Simulation summary

## Zn at one N site 4.8 Å deep in the N-terminated ε-TaN(10-11) slab
rev-vdW-DF2 results
remark: this method missed its lab check on pure metals
energy to substitute Zn for N, with Zn from Zn(s) and N released as gaseous NH3 minus 3/2 H2: 7.44 eV

## gas-phase formation of ReF5I and AlFI2 from ReF6 and AlI3 via ligand exchange
ωB97X-D3(BJ) results
distance between the Re and F atoms of the reacting bond in the first reactant: 1.82 Å
Mayer bond order of the reacting Re-F bond in the first reactant: 1.07
first reactant's Hirshfeld charge on rhenium: 0.92 e
length of the aluminum–iodine bond that reacts in the second reactant: 2.43 Å
Mayer bond order of the reacting Al-I bond in the second reactant: 1.29
Al Hirshfeld charge (reactant 2): 0.35 e

## cubic GaAl3P4 (P-43m, cubic), Co_{Al}, ordered alloy
r2SCAN with HSE06 band edges results
remark: this method missed its lab check
highest thermodynamically stable charge state: 1 e
lowest thermodynamically stable charge state: -1 e

## WSi2(110)/w-ZnO(0001)/WSi2(110) heterostructure under short-circuit boundary conditions, 8 cation planes thick, tetragonal WSi2 strained to fit the film, abrupt single-domain model, at the interface that the polarization points away from
r2SCAN+rVV10 results
remark: not checked against measurements; the electrode is strained by up to 5.8%
surface density of contacts between the film's O and the electrode's Si: 4.8 per nm²
shortest contact distance between film O and electrode Si atoms: 1.75 Å
average O(film)–Si(electrode) contact distance: 1.76 Å
surface density of contacts between the film's O and the electrode's W: 4.8 per nm²
shortest contact distance between film O and electrode W atoms: 2.32 Å
average O(film)–W(electrode) contact distance: 2.36 Å